Computed values

r2SCAN meta-GGA run on Sb at the Σ9 (221)[1-10] symmetric tilt grain boundary in fcc Cu, substituting for Cu 3.4 Å from the boundary plane, one solute atom per 0.77 nm² (remark: this method missed its lab check) finished: segregation energy from a substitutional site in bulk Cu (negative if bound) = 0.01 eV